{"compound": "In2Ti2N", "space_group": "P-3m1", "method": "r²SCAN+rVV10", "energy of formation [eV per atom]": -0.88}